Crystal & System & Method & Single-atom (Einstein) wavenumber (stiffest axis, with all other atoms held) [cm-1] & Single-atom (Einstein) wavenumber (middle axis, with all other atoms held) [cm-1] & Single-atom (Einstein) wavenumber (softest axis, with all other atoms held) [cm-1] \\
\hline
c-In₂O₃ & C_O–Ga_In center, charge +2, C1 symmetry, atom: the defect's C, with 2 O and 1 Ga as neighbours & r2SCAN & 1199 & 1161 & 449 \\